1. intermetallic Fe2MnAl (space group I4mm): r2SCAN highest lattice vibrational frequency 384 1/cm, centroid of the phonon DOS 215 1/cm, Debye temperature θD from the average phonon frequency 413 K, width of the largest phonon bandgap 12 1/cm, phonon zero-point energy EZP 40.0 meV atom⁻¹, constant-volume specific heat capacity at 298 K 0.467 kJ/(kg K)
2. intermetallic Au2InGa2 (space group P63/mmc): r2SCAN highest lattice vibrational frequency 183 1/cm, centroid of the phonon DOS 110 1/cm, Debye temperature θD from the average phonon frequency 211 K, width of the largest phonon bandgap 0 1/cm, phonon zero-point energy EZP 20.5 meV atom⁻¹, constant-volume specific heat capacity at 298 K 0.187 kJ/(kg K)
3. ReTe2Cl12 (space group P-1): r2SCAN+rVV10 highest lattice vibrational frequency 369 1/cm, ωLO,max at Γ 368 1/cm, centroid of the phonon DOS 167 1/cm, Debye temperature θD from the average phonon frequency 321 K, width of the largest phonon bandgap 74 1/cm, phonon zero-point energy EZP 31.1 meV atom⁻¹
4. CsGdP4O12 (space group P21/c): r2SCAN highest lattice vibrational frequency 1329 1/cm, ωLO,max at Γ 1323 1/cm, centroid of the phonon DOS 504 1/cm, Debye temperature θD from the average phonon frequency 967 K, width of the largest phonon bandgap 94 1/cm, phonon zero-point energy EZP 93.8 meV atom⁻¹